Computed values

- La2Sr3O5Te in P4/mmm: r2SCAN energy of formation -2.92 eV/atom
- AlZn2AgS4 in I-42m: r²SCAN+D4 energy of formation -0.99 eV/atom